First-principles data

At the PBEsol+D3 level, the (010) surface of CuGa2AsSe2 (Cmc21) (3.4 Å film) (remark: doubtful: it includes the strain energy of another functional's geometry) shows a surface energy of 0.51 J m⁻².
According to rMS-RPBEl, a (010) slab of monoclinic In<sub>3</sub>AsS<sub>3</sub> (Cm, no. 8) (8.1 Å film) (remark: doubtful: it includes the strain energy of another functional's geometry) has a surface energy of 0.25 J m⁻².
At the rev-vdW-DF2 level, the (100) surface of ZnSb2 (P21/c) (9.8 Å film) (remark: doubtful: it includes the strain energy of another functional's geometry) shows a surface energy of 0.35 J m⁻².
At the DFT (LDA) level, the (11-20) surface of NaZrS2 (R-3m) (5.4 Å film) (remark: doubtful: it includes the strain energy of another functional's geometry) shows a surface energy of 0.95 J m⁻².
At the SevenNet-l3i5 (machine-learned potential) level, a (001) slab of orthorhombic Pb<sub>2</sub>O<sub>3</sub> (Pnma, no. 62) (8.8 Å film) shows a surface energy of 0.58 J m⁻².
At the SOGGA level, the (101) surface of Y2ScCu3 (P4/mmm) (6.4 Å film) (remark: doubtful: it includes the strain energy of another functional's geometry) shows a surface energy of 1.57 J m⁻².
According to DFT-PBEsol, a (001) slab of monoclinic Ca<sub>2</sub>Ir<sub>2</sub>GaAl (C2/c, no. 15) (8.3 Å film) has a surface energy of 1.27 J m⁻².
At the DFT-r2SCAN level, a (11-20) slab of trigonal Mg<sub>2</sub>Pd<sub>4</sub>In<sub>3</sub> (P-3m1, no. 164) (4.5 Å film) shows a surface energy of 0.93 J m⁻².
At the DFT-r2SCAN level, a (10-11) slab of rhombohedral CaTiO<sub>3</sub> (R-3, no. 148) (4.4 Å film) shows a surface energy of 1.02 J m⁻².
According to DFT-r2SCAN, the (001) surface of CaSn2Bi2 (Cmcm) (6.9 Å film) (remark: doubtful: it includes the strain energy of another functional's geometry) has a surface energy of 0.50 J m⁻².
According to DFT-r2SCAN, a (10-11) slab of hexagonal ScCo<sub>6</sub>Ge<sub>4</sub>Si<sub>2</sub> (P6/mmm, no. 191) (3.7 Å film) has a surface energy of 1.67 J m⁻².
According to HSEsol, the (110) surface of WFe2Al (P4/mmm) (4.0 Å film) (remark: doubtful: it includes the strain energy of another functional's geometry) has a surface energy of 1.55 J m⁻².
At the DFT-PBEsol level, the (100) surface of CsKS (P4/nmm) (7.6 Å film) shows a surface energy of 0.27 J m⁻².
According to vdW-DF-C09, a (100) slab of triclinic HgTl<sub>4</sub>S<sub>2</sub> (P-1, no. 2) (15.5 Å film) (remark: doubtful: it includes the strain energy of another functional's geometry) has a surface energy of 0.35 J m⁻².
At the DFT-PBEsol level, the (100) surface of CaYAgS3 (P21/m) (14.6 Å film) shows a surface energy of 0.90 J m⁻².
According to DFT-PBEsol, the (10-10) surface of Y6MnAs2 (P-62m) (13.5 Å film) has a surface energy of 0.92 J m⁻².
According to DFT-PBEsol, a (11-20) slab of rhombohedral Ca<sub>4</sub>Ag<sub>2</sub>ZnGa (R-3m, no. 166) (5.1 Å film) has a surface energy of 0.69 J m⁻².
At the DFT-PBEsol level, a (001) slab of tetragonal Ba<sub>2</sub>MoO<sub>4</sub> (I4/mmm, no. 139) (6.7 Å film) shows a surface energy of 0.49 J m⁻².
At the r²SCAN+SOC level, a (110) slab of tetragonal AgIn<sub>8</sub> (I4/mmm, no. 139) (13.9 Å film) shows a surface energy of 0.36 J m⁻².
At the PET-MAD-S 1.6 (machine-learned potential) level, a (100) slab of tetragonal BaGa<sub>4</sub> (I4/mmm, no. 139) (6.8 Å film) shows a surface energy of 0.78 J m⁻².
According to HSEsol, a (100) slab of orthorhombic CuTa<sub>2</sub>O<sub>6</sub> (Imm2, no. 44) (11.3 Å film) (remark: doubtful: it includes the strain energy of another functional's geometry) has a surface energy of 1.15 J m⁻².
According to DFT (LDA), a (010) slab of orthorhombic Ba<sub>2</sub>IrPdIn<sub>4</sub> (Amm2, no. 38) (11.3 Å film) (remark: doubtful: it includes the strain energy of another functional's geometry) has a surface energy of 1.10 J m⁻².
According to HSEsol, the (100) surface of TiB (Cmcm) (8.1 Å film) (remark: doubtful: it includes the strain energy of another functional's geometry) has a surface energy of 3.69 J m⁻².
At the MACE-MPA-0 (machine-learned potential) level, a (001) slab of monoclinic Ba<sub>2</sub>Mg<sub>2</sub>ScBi<sub>4</sub> (C2/m, no. 12) (7.2 Å film) shows a surface energy of 0.34 J m⁻².
At the DFT-HSE06 level, a (11-20) slab of rhombohedral SrNiGe<sub>2</sub> (R-3m, no. 166) (4.0 Å film) (remark: doubtful: it includes the strain energy of another functional's geometry) shows a surface energy of 0.90 J m⁻².
According to DFT-r2SCAN, a (11-20) slab of rhombohedral CaZnSbH (R3m, no. 160) (6.4 Å film) has a surface energy of 0.55 J m⁻².
According to DFT (LDA), the (11-20) surface of Zr2C (R-3m) (8.3 Å film) (remark: doubtful: it includes the strain energy of another functional's geometry) has a surface energy of 2.73 J m⁻².
According to MACE-MPA-0 (machine-learned potential), the (010) surface of Ti5NbIr6 (Immm) (10.5 Å film) has a surface energy of 2.76 J m⁻².
According to PET-OMAD-S+D3(BJ) (machine-learned potential), the (11-20) surface of Cd3HgTe4 (P3m1) (6.9 Å film) has a surface energy of 0.43 J m⁻².
At the DFT-HSE06 level, the (110) surface of RhPt2Al3 (P4/mmm) (8.2 Å film) (remark: doubtful: it includes the strain energy of another functional's geometry) shows a surface energy of 1.49 J m⁻².
According to PET-OMat-S (machine-learned potential), a (100) slab of tetragonal BaCuGa<sub>3</sub> (I4mm, no. 107) (4.4 Å film) has a surface energy of 0.65 J m⁻².
At the HISS level, a (10-10) slab of rhombohedral Sc<sub>4</sub>Rh<sub>2</sub>CoPd (R-3m, no. 166) (3.9 Å film) (remark: doubtful: it includes the strain energy of another functional's geometry) shows a surface energy of 1.83 J m⁻².